DFT results

An In atom (bonded to 5 O; to 6 O without the defect; 2.35 Å from the defect) at an O vacancy (charge +2; the missing O was bonded to 2 In and 2 Zn; nearest metals Zn at 2.1 Å, In at 2.3 Å, In at 2.4 Å, Zn at 2.6 Å and Ga at 3.2 Å) in glassy InGaZnO4 was studied in DFT (r2SCAN) (remark: not checked against measurements; a learned potential made the glass; without the cell's charged background, about 0.2 eV higher per unit of positive charge; with the core hole its sign may differ), where its initial-state In 1s core-level binding energy shift relative to the In average in the defect-free film equals 0.42 eV and its initial-state indium 1s core-electron binding energy minus that of the same atom without the defect equals 0.63 eV.